Formula & Space group & Case & Functional & Remark & Integrated p spin density inside the atomic PAW sphere [electrons] \\
\hline
monoclinic hafnium(IV) oxide & P2$_{1}$/c & $\mathrm{N_{O}}$-$\mathrm{F_{i}}$ pair, charge -1, spin 1/2, on the O site with 3 Hf at a mean 2.08 Å, about C1 symmetry, nucleus: O with 4 Hf at 2.12 to 2.29 Å, 2.65 Å from the atom with the most spin & HSE06 & this charge is never the stable one & 0.017 \\
α-quartz silicon(IV) oxide & - & $\mathrm{B_{Si}}$-$\mathrm{N_{O}}$ pair, charge 0, spin 1, about C1 symmetry, nucleus: O with 1 B at 1.42 Å and 1 Si at 1.59 Å, 2.45 Å from the atom with the most spin & HSE06 & the ground state is unsure; HSE06, which gave the structure, may spread the hole too far & 0.030 \\
rutile SnO2 & P42/mnm & N on O's site, charge 0, spin 1/2, about C2v symmetry, nucleus: N with 3 Sn at 2.10 to 2.11 Å, part of the defect and with the most spin & HSE06 & - & 0.588 \\
alpha-aluminum(III) oxide & R$\bar{3}$c & $\mathrm{P_{O}}$ defect, charge 0, spin 1/2, about C2 symmetry, nucleus: O with 4 Al at 1.87 to 1.98 Å, 2.76 Å from the atom with the most spin, mean of 2 alike & HSE06 & - & 0.043 \\